{"formula": "O6SrTa2", "sg": "P4/mmm, No. 123", "case": "neutral missing tantalum atom (VTa), periodic cell with 36 atoms", "xc": "DSH", "theoretical energy separation between the highest filled and lowest empty states [eV]": 4.074, "total magnetic moment per cell [μB]": 1, "maximum atom-resolved spin moment [μB]": 0.340}
{"formula": "AlAs7Ga7Sb", "sg": "R3m, No. 160", "case": "neutral native aluminum interstitial (Al(i)), vs. pure elements, 48 atoms/cell", "xc": "HSE06 hybrid DFT", "remark": "doubtful: it includes the strain energy of another functional's geometry", "formation energy E_f [eV]": 2.59}